compound & symmetry & case & theory & result \\
\hline
NiRhY$_2$ & P4/mmm, no. 123 & - & DFT-HSE06 & frequency of the lowest Γ-point optical mode (negative values denote imaginary frequencies) 80.77 1/cm \\
Y4As3Sb & Cmmm & - & DFT-PBEsol & formation energy -1.47 eV atom⁻¹ \\
HgCd$_2$Sn$_3$Te$_6$ & P3m1, no. 156 & - & DFT-HSE06 & formation energy -0.24 eV atom⁻¹ \\
Co$_2$CsP$_2$ & I4/mmm, no. 139 & - & DFT-HSE06 & mean density of states in a window of roughly ±0.2 eV centred on E$_F$ 0.189 states/eV per atom \\
Al$_2$NP & R3m, no. 160 & - & DFT (LDA) & formation energy -0.81 eV atom⁻¹ \\
ZnMg$_3$Se$_2$Te$_2$ & C2, no. 5 & - & PBEsol+D3(BJ) & effective mass of electrons 0.15 mₑ \\
BiKCsF$_6$ & P3m1, no. 156 & - & AM05 & highest phonon frequency at q = 0 for the cell used in the calculation 446.7 1/cm \\
CuAu$_3$Mn$_2$ & P4/mmm, no. 123 & - & DFT (LDA) & mean density of states in a window of roughly ±0.4 eV centred on E$_F$ 0.629 states/eV per atom; max. atomic spin moment m$_s$ 3.531 μB \\
MgRbH$_2$F & P4/mmm, no. 123 & - & PET-OMAD-S (machine-learned potential) & V/N 13.5 Å³/atom \\
Al$_5$ScN$_6$ & P3m1, no. 156 & - & PET-MAD-S 1.6 (machine-learned potential) & formation energy -1.64 eV atom⁻¹ \\
NiZr$_2$Si$_2$ & Immm, no. 71 & - & BEEF-vdW & V/N 16.1 Å³/atom \\
HfPbSi2CGe3 & Cm & - & BEEF-vdW & calculated band gap 0.00 eV \\
RuPdF$_6$ & R$\bar{3}$, no. 148 & (0001)-plane biaxial strain: +1% & SevenNet-0 (machine-learned potential) & frequency of the lowest Γ-point optical mode (negative values denote imaginary frequencies) 107.1 1/cm \\
IrV$_7$ & I4/mmm, no. 139 & - & DFT-PBEsol & mean density of states in a window of roughly ±0.2 eV centred on E$_F$ 0.864 states/eV per atom; isotropic shear modulus μ (Hill approximation) 81.34 GPa; VRH-averaged elastic modulus E 218.1 GPa; elastic constant C$_{11}$ 328.7 GPa; elastic constant C$_{12}$ 197.8 GPa; elastic constant C$_{13}$ 158.8 GPa \\
SiSn & P$\bar{6}$m2, no. 187 & - & r2SCAN+D3(BJ) & calculated min. direct gap 0.424 eV \\
Al$_7$GaSb$_8$ & P3m1, no. 156 & - & DFT-r2SCAN & frequency of the lowest Γ-point optical mode (negative values denote imaginary frequencies) 25.72 1/cm; mean κ$_{lat}$ (T = 300 K) 35.98 W/m·K; κ$_L$ (⊥ c, 300 K) 40.32 W/m·K; c-axis phonon thermal conductivity κ$_{ph}$ at T = 300 K 27.29 W/m·K; average κ$_L$ at 300 K (isotopically pure) 37.10 W/m·K \\